DFT results

Within LAK ΔSCF on r²SCAN geometries, a Ga atom (neighbours O at 1.93, 1.93, 1.95, 1.97 and 2.25 Å; H at 1.89 Å; nearest metal Ga at 2.97 Å; 1.89 Å from the defect) at interstitial H (charge -1; as H on metal; nearest metals Ga at 1.9 Å, In at 1.9 Å, Ga at 3.0 Å, Ga at 3.2 Å and Ga at 3.5 Å) in amorphous In-Ga-O with In:Ga = 1:5 (remark: not checked against measurements; a learned potential made the glass; usually not the lowest form at this charge; without the cell's charged background, about 0.2 eV higher per unit of positive charge) is found to have a core-level Ga 2p binding-energy shift (relative to its element's mean in the defect-free film) of 0.09 eV.
InGaZnO4 (R3m) with Mn on 11.1% of the In sites (1.4×10²¹ cm⁻³) (crystal with Ga and Zn in separate layers, periodic array of neutral dopants, at the undoped r2SCAN lattice, no spin-orbit coupling) was studied in HSE06 on r²SCAN geometries (remark: not checked against measurements), where its dopant scattering potential for electrons (rms matrix element times cell volume, between states 0.73 Å⁻¹ apart and 1.51 eV from the band edge) equals 34 eV Å³.
Within r²SCAN on r²SCAN+rVV10 geometries, a surface Cl atom (bonded to Si of the adsorbate; 3.5 Å above the adsorbate-free surface's top heavy atom) beside reacted SiH2I2 (split into ClH2ISi (with Cl from the slab, with no bond to the surface) and I (on Ge)) on Si0.5Ge0.5(100)-(2×1), with one Cl on each dimer atom (coverage 0.82 per nm²) (remark: one random arrangement of the alloy; other products may be lower) is found to have a Bader charge of Cl (ground state) of -0.75 e and a Bader charge of Cl (with the core hole, counting its charge) of 0.02 e.
The La–Si complex (LaHf–SiHf) in monoclinic HfO2 (space group #14) (charge 0, spin 1/2, about C1 symmetry, nucleus: Si with 5 O at 1.67 to 1.84 Å, part of the defect, 2.99 Å from the atom with the most spin) was studied in HSE06 (remark: a lower, rearranged state exists; the isotropic part lacks core polarization), where its isotropic ²⁹Si hyperfine coupling a equals 16.5 MHz and its axial ²⁹Si hyperfine coupling b (A∥ = a + 2b) equals -0.39 MHz.